{"formula": "SnTlK3O2F4", "sg": "Aea2, no. 41", "case": "hydrogen at an interstitial site", "xc": "the study of a defect in DD-RSH-CAM (on r2SCAN+rVV10's structures)", "interstitial H donor level below the CBM (DD-RSH-CAM) [eV]": 1.06, "DD-RSH-CAM acceptor transition level of the defect relative to the valence band maximum [eV]": 4.73, "deepest defect level from the nearest band edge (DD-RSH-CAM) [eV]": 1.06}
{"formula": "Cd2MgAs6O18", "sg": "R-3m, no. 166", "case": "hydrogen at an interstitial site", "xc": "the study of a defect in DD-RSH-CAM (with r2SCAN+rVV10's lattice and size correction)", "interstitial H donor level below the CBM (DD-RSH-CAM) [eV]": 0.51, "deepest defect level from the nearest band edge (DD-RSH-CAM) [eV]": 0.51, "DD-RSH-CAM defect formation energy of the +1 hydrogen interstitial at the valence band edge (relative to gaseous H2) [eV]": -3.98}
{"formula": "Sn3O4F4", "sg": "P21/c, no. 14", "case": "hydrogen at an interstitial site", "xc": "a hydrogen-like model (on r2SCAN+rVV10's band mass)", "remark": "a hydrogen-like estimate", "interstitial H donor level below the CBM (DD-RSH-CAM) [eV]": 0.07, "deepest defect level from the nearest band edge (DD-RSH-CAM) [eV]": 0.07}
{"formula": "HfSn3O8", "sg": "P2", "case": "interstitial H", "xc": "a hydrogen-like model (on r2SCAN+rVV10's band mass)", "remark": "a hydrogen-like estimate", "interstitial H donor level below the CBM (DD-RSH-CAM) [eV]": 0.02, "deepest defect level from the nearest band edge (DD-RSH-CAM) [eV]": 0.02}
{"formula": "Al2Ga2Ge9SiO26", "sg": "P-1, no. 2", "case": "hydrogen at an interstitial site", "xc": "the study of a defect in DD-RSH-CAM (with r2SCAN+rVV10's lattice and size correction)", "interstitial H donor level below the CBM (DD-RSH-CAM) [eV]": 0.23, "DD-RSH-CAM acceptor transition level of the defect relative to the valence band maximum [eV]": 5.85, "deepest defect level from the nearest band edge (DD-RSH-CAM) [eV]": 0.23, "DD-RSH-CAM defect formation energy of the +1 hydrogen interstitial at the valence band edge (relative to gaseous H2) [eV]": -3.45}
{"formula": "GaMgP12ON21", "sg": "P21/m, no. 11", "case": "hydrogen at an interstitial site", "xc": "the study of a defect in DD-RSH-CAM (with r2SCAN+rVV10's lattice and size correction)", "interstitial H donor level below the CBM (DD-RSH-CAM) [eV]": 0.69, "DD-RSH-CAM acceptor transition level of the defect relative to the valence band maximum [eV]": 3.49, "deepest defect level from the nearest band edge (DD-RSH-CAM) [eV]": 0.69, "DD-RSH-CAM defect formation energy of the +1 hydrogen interstitial at the valence band edge (relative to gaseous H2) [eV]": -1.91}
{"formula": "In3Bi2OF13", "sg": "P-1, no. 2", "case": "hydrogen at an interstitial site", "xc": "the study of a defect in DD-RSH-CAM (with r2SCAN+rVV10's lattice and size correction)", "interstitial H donor level below the CBM (DD-RSH-CAM) [eV]": 0.70, "DD-RSH-CAM acceptor transition level of the defect relative to the valence band maximum [eV]": 5.27, "deepest defect level from the nearest band edge (DD-RSH-CAM) [eV]": 0.70, "DD-RSH-CAM defect formation energy of the +1 hydrogen interstitial at the valence band edge (relative to gaseous H2) [eV]": -4.83}